Computed values

| Formula | Space group | System | Functional | Remark | Result |
|---|---|---|---|---|---|
| Ag$_{3}$SnF$_{7}$ | No. 160 | - | r2SCAN meta-GGA | doubtful | directional harmonic mean hole mass ⟨1/m$_{h}$*⟩⁻¹ 4.032 mₑ |
| SrMg$_{2}$As$_{2}$O$_{8}$ | No. 147 | - | r2SCAN meta-GGA | doubtful | directional harmonic mean hole mass ⟨1/m$_{h}$*⟩⁻¹ 7.706 mₑ |
| ScAgS$_{2}$ | No. 156 | - | DFT (PBEsol) | - | directional harmonic mean hole mass ⟨1/m$_{h}$*⟩⁻¹ 0.435 mₑ; Hill shear modulus 21.66 GPa; Young's modulus E in the Hill approximation 59.61 GPa; C11 115.0 GPa; C12 53.81 GPa |
| Ba2SrIn2As4 | C2/m | - | r2SCAN meta-GGA | - | directional harmonic mean hole mass ⟨1/m$_{h}$*⟩⁻¹ 0.613 mₑ |
| Ga$_{2}$Al$_{5}$P$_{7}$ | No. 160 | - | DFT (PBEsol) | - | directional harmonic mean hole mass ⟨1/m$_{h}$*⟩⁻¹ 0.319 mₑ |
| As2O3 | R3m | -3% uniaxial strain along [1-100], other dimensions held | GLLB-SC | - | directional harmonic mean hole mass ⟨1/m$_{h}$*⟩⁻¹ 1.328 mₑ |
| C$_{18}$H$_{18}$Cl$_{2}$N$_{2}$O$_{2}$ | No. 2 | (010) in-plane biaxial strain of -3% | rVV10 | doubtful | directional harmonic mean hole mass ⟨1/m$_{h}$*⟩⁻¹ 3.531 mₑ |
| CdAl$_{4}$Sb$_{4}$Se | No. 160 | +1.2% uniaxial deformation along [11$\bar{2}$0] | r2SCAN meta-GGA | - | directional harmonic mean hole mass ⟨1/m$_{h}$*⟩⁻¹ 0.227 mₑ; E(ε) − E(0) 0.981 meV/atom; uniaxial normal stress (compression negative) 0.906 GPa |
| LaInSe$_{3}$ | No. 160 | - | rev-vdW-DF2 | - | directional harmonic mean hole mass ⟨1/m$_{h}$*⟩⁻¹ 0.779 mₑ; Hill shear modulus 14.34 GPa; Young's modulus E in the Hill approximation 37.47 GPa; C11 64.39 GPa; C12 24.28 GPa |
| C3H12GaN | R3m | at 4 GPa | r2SCAN+D4 | doubtful | directional harmonic mean hole mass ⟨1/m$_{h}$*⟩⁻¹ 1.385 mₑ |
| K2CuC2O6 | Fdd2 | - | r2SCAN meta-GGA | doubtful | directional harmonic mean hole mass ⟨1/m$_{h}$*⟩⁻¹ 6.127 mₑ |
| chalcopyrite AgGaTe$_{2}$ | - | (001) in-plane biaxial strain of +0.5% | DFT (PBEsol) | doubtful: the gap is so narrow that the bands may be inverted | directional harmonic mean hole mass ⟨1/m$_{h}$*⟩⁻¹ 0.075 mₑ |
| Bi$_{3}$SbO$_{2}$S$_{4}$ | No. 8 | - | DFT-LDA | doubtful | directional harmonic mean hole mass ⟨1/m$_{h}$*⟩⁻¹ 1.893 mₑ |
| InGaO3 | P61 | -3% uniaxial strain along [0001] | DFT (PBEsol) | doubtful | directional harmonic mean hole mass ⟨1/m$_{h}$*⟩⁻¹ 5.883 mₑ |
| Rb$_{2}$VI$_{5}$Br | No. 107 | - | r2SCAN meta-GGA | doubtful: the gap is so narrow that the bands may be inverted | directional harmonic mean hole mass ⟨1/m$_{h}$*⟩⁻¹ 1.070 mₑ |
| PbGe$_{3}$O$_{8}$ | No. 12 | +1.6% uniaxial deformation along [010] | r2SCAN meta-GGA | - | directional harmonic mean hole mass ⟨1/m$_{h}$*⟩⁻¹ 1.445 mₑ; E(ε) − E(0) 2.731 meV/atom; uniaxial normal stress (compression negative) 5.384 GPa |